DFT results

PET-MAD-S 1.6 (machine-learned potential) gives Mg5Ag3 [Cmmm] (remark: without LO-TO splitting) a top zone-centre optical mode of 331 cm-1.
GGA-PBEsol predicts that Mg3ZnSTeSe2 [Amm2] (remark: without LO-TO splitting) has a top zone-centre optical mode of 320 cm-1.
rVV10 gives C28H22O2S4 [P21/c] (external pressure of 3 GPa) (remark: without LO-TO splitting) a top zone-centre optical mode of 3182 cm-1.
r2SCAN+D3(BJ) predicts that C22H18N2O2S4 [P21/c] (external pressure of 2 GPa) (remark: without LO-TO splitting) has a top zone-centre optical mode of 3212 cm-1.